formula, space group, system, theory, remark, substitution energy [eV]
rhombohedral In3Te4, #166, "Cl substituting for Te (Cl_Te) (3-fold site), sublattice concentration 1/16", HSE06+D3(BJ), doubtful, -0.92